Computed values

r²SCAN+rVV10 gives monoclinic C12H13IN2O4 [P21, No. 4] a C 2p orbital occupancy per atom of 2.6, a mean energy of the filled carbon 2p states measured from the valence band edge of -5.45 eV, a H 1s orbital occupancy per atom of 0.6, a mean energy of the filled hydrogen 1s states measured from the valence band edge of -7.03 eV, an O 2p orbital occupancy per atom of 4.8 and a mean energy of the filled oxygen 2p states measured from the valence band edge of -4.16 eV. r²SCAN+rVV10 predicts that cubic Cs2CaHgCl6 [Fm-3m, No. 225] has a Cs 5p orbital occupancy per atom of 6.0, a mean energy of the filled cesium 5p states measured from the valence band edge of -6.02 eV, a Hg 5d orbital occupancy per atom of 10, a mean energy of the filled mercury 5d states measured from the valence band edge of -4.93 eV, a Cl 3p orbital occupancy per atom of 5.7 and a mean energy of the filled chlorine 3p states measured from the valence band edge of -1.14 eV. r²SCAN predicts that Cu2PtSi [Imm2] has a Cu 3d orbital occupancy per atom of 9.7, an occupied Cu 3d band centre relative to EF of -3.31 eV, a Pt 5d orbital occupancy per atom of 9.1, an occupied Pt 5d band centre relative to EF of -4.26 eV, a Si 3p orbital occupancy per atom of 3.1 and an occupied Si 3p band centre relative to EF of -4.91 eV. r²SCAN predicts that La2ZnGa2 [C2/m] has a Ga 4s orbital occupancy per atom of 1.2, an occupied Ga 4s band centre relative to EF of -5.99 eV, a Ga 4p orbital occupancy per atom of 2.4 and an occupied Ga 4p band centre relative to EF of -1.65 eV.